Simulation summary

Within r2SCAN+rVV10, the reaction C6H15OSi* + H* → C6H16OSi at a full inhibitor layer of butyl(dimethylamino)dimethylsilane (bound by SiMe2(nBu)(NMe2) + H* → SiC6H15* + C2H7N; 2.1 per nm²) on a-SiO$_{2}$ slab with 4.1 surface OH per nm² (1.45 nm² cell) (remark: an unconfirmed saddle; one patch of a glass that a learned potential made; the saddle covers only part of the step; the slab has a lower form) is found to have a d$_{TS}$(H–O) of the bond formed in the reaction of 0.96 angstrom, a d$_{TS}$(O–Si) of the bond formed in the reaction of 1.69 angstrom, a d$_{TS}$(O–H) of the bond cleaved in the reaction of 2.14 angstrom, a d$_{TS}$(O–Si) of the bond cleaved in the reaction of 2.66 angstrom and a lower bound on the imaginary frequency of the transition state of 45 1/cm.
Within r2SCAN+rVV10, the reaction toluidine → toluidine* (which only swaps a proton with the surface; toluidine = p-toluidine) on a-HfO$_{2}$ slab with 6.7 surface OH per nm² (1.19 nm² cell) (remark: one patch of a glass that a learned potential made) is found to have a d$_{TS}$(H–O) of the bond formed in the reaction of 0.99 angstrom, a d$_{TS}$(N–Hf) of the bond formed in the reaction of 2.24 angstrom, a d$_{TS}$(N–H) of the bond cleaved in the reaction of 2.13 angstrom, a lower bound on the imaginary frequency of the transition state of 407 1/cm and a ΔZPE‡ relative to the separated reactants of 0.02 eV.
The reaction Hacac → acac* + H* (by O-H scission; Hacac = acetylacetone (enol)) on a-Ta$_{2}$O$_{5}$ slab with 4.7 surface OH per nm² (1.27 nm² cell) was studied in r2SCAN+rVV10 (remark: one patch of a glass that a learned potential made; the slab has a lower form), where its d$_{TS}$(H–O) of the bond formed in the reaction equals 1.20 angstrom, its d$_{TS}$(O–Ta) of the bond formed in the reaction equals 2.02 angstrom, its d$_{TS}$(O–H) of the bond cleaved in the reaction equals 1.21 angstrom and its lower bound on the imaginary frequency of the transition state equals 391 1/cm.
Within r2SCAN+rVV10, the reaction O-H* + MoO2Cl2 → O-MoOCl2(OH)* on TiN(111) covered by a complete O layer continuing the N sublattice, with H on one third of the O atoms (0.93 nm² cell) is found to have a d$_{TS}$(H–O) of the bond formed in the reaction of 1.31 angstrom, a d$_{TS}$(Mo–O) of the bond formed in the reaction of 2.58 angstrom, a d$_{TS}$(O–H) of the bond cleaved in the reaction of 1.10 angstrom and a lower bound on the imaginary frequency of the transition state of 309 1/cm.
Within r2SCAN+rVV10, the reaction C5H7O2* + H2 → Hacac + H* at a full inhibitor layer of acetylacetone (enol) (bound by Hacac + OH* → C5H7O2* + H2O; 2.8 per nm²) on Cu$_{2}$O(100) with bridging OH at an areal density of 5.6/nm², standing in for copper's native oxide (1.43 nm² cell) is found to have a d$_{TS}$(H–O) of the bond formed in the reaction of 1.35 angstrom, a d$_{TS}$(H–Cu) of the bond formed in the reaction of 1.51 angstrom, a transition-state distance of the cleaved H-H bond of 0.99 angstrom, a smallest of the 3 scissile oxygen–copper bond distances at the transition state of 1.82 angstrom, a longest oxygen–copper distance in the transition state among the 3 such bonds broken in the reaction of 3.57 angstrom and a lower bound on the imaginary frequency of the transition state of 730 1/cm.
Within r2SCAN+rVV10, the reaction C11H19O2* + H2 → Hthd + H* at a full inhibitor layer of 2,2,6,6-tetramethyl-3,5-heptanedione (enol) (bound by Hthd + NH2* → C11H19O2* + NH3; 1.7 per nm²) on NH$_{2}$/NH-terminated amorphous Si$_{3}$N$_{4}$ (4.3 NH$_{2}$/nm², 4.3 NH/nm²) (1.16 nm² cell) (remark: crowded by its periodic images; one patch of a glass that a learned potential made; the slab has a lower form) is found to have a d$_{TS}$(H–O) of the bond formed in the reaction of 1.03 angstrom, a d$_{TS}$(H–Si) of the bond formed in the reaction of 1.50 angstrom, a transition-state distance of the cleaved H-H bond of 1.19 angstrom, a d$_{TS}$(O–Si) of the bond cleaved in the reaction of 2.15 angstrom, a lower bound on the imaginary frequency of the transition state of 112 1/cm and a ΔZPE‡ relative to the separated reactants of 0.25 eV.
Within r2SCAN+rVV10, the reaction OH* + EtOH → OEt* + H2O (EtOH = ethanol) on amorphous WO3 with 4.1 OH per nm² (a model of tungsten's native oxide) (1.46 nm² cell) (remark: one patch of a glass that a learned potential made) is found to have a d$_{TS}$(H–O) of the bond formed in the reaction of 1.20 angstrom, a d$_{TS}$(W–O) of the bond formed in the reaction of 2.09 angstrom, a d$_{TS}$(O–H) of the bond cleaved in the reaction of 1.18 angstrom, a d$_{TS}$(W–O) of the bond cleaved in the reaction of 2.09 angstrom, a lower bound on the imaginary frequency of the transition state of 808 1/cm and a ΔZPE‡ relative to the separated reactants of -0.02 eV.
The reaction PhCOOH → C7H5O2* + H* (by O-H scission; PhCOOH = benzoic acid) on amorphous Al2O3 with 7.2 OH per nm² (1.11 nm² cell) was studied in r2SCAN+rVV10 (remark: one patch of a glass that a learned potential made; other bonds change too; the slab has a lower form), where its d$_{TS}$(H–O) of the bond formed in the reaction equals 1.22 angstrom, its d$_{TS}$(O–Al) of the bond formed in the reaction equals 1.89 angstrom, its d$_{TS}$(O–H) of the bond cleaved in the reaction equals 1.23 angstrom and its lower bound on the imaginary frequency of the transition state equals 523 1/cm.